| formula | symmetry | system | functional | remark | result |
|---|---|---|---|---|---|
| monoclinic ordered In0.2Al0.8Sb0.8P0.2 | Cm, no. 8 | - | DFT-PBEsol | - | bulk modulus B0 56 GPa |
| tetragonal GaAuS2 | I-42d, no. 122 | - | PET-MAD-S 1.6 (machine-learned potential) | - | volume per atom 21.1 A^3/atom |
| cubic barium hexafluoropalladate | Fm-3m, no. 225 | - | DFT-PBEsol | - | static dielectric constant 4.8 |
| ZrTaNb2N4 | P4mm | - | PET-OMat-S (machine-learned potential) | - | volume per atom 11.2 A^3/atom |
| B4As3N | P-43m | - | r²SCAN+rVV10 | - | volume per atom 11.4 A^3/atom |
| monoclinic Ge6S3Se2Te | C2/m, no. 12 | - | DFT (r2SCAN) | - | D_calc 4.959 g/cm3; mean nearest-neighbour (NN) spacing 2.558 Å; a-axis length 17.39 Å; unit cell dimension b 3.885 Å; length of lattice vector c 8.257 Å; lattice angle β of the conventional cell 101.0 degrees |
| tetragonal Ni2PtCoFe2 | P4mm, no. 99 | (110) in-plane biaxial strain of -1.6% | HISS | doubtful: it relaxed to a cell whose proportions differ from the given one's by over 8% | volume per atom 13.0 A^3/atom |
| tetragonal ordered Sc0.625Al0.375N | P4mm, no. 99 | - | PET-MAD-S 1.6 (machine-learned potential) | - | c44 193.6 GPa; Poisson's ratio νH in the Hill approximation 0.174; longitudinal wave velocity of the polycrystalline aggregate 10.27 km s⁻¹; transverse acoustic velocity vT in polycrystalline form 6.451 km s⁻¹; Debye temperature from elastic constants 972.8 K |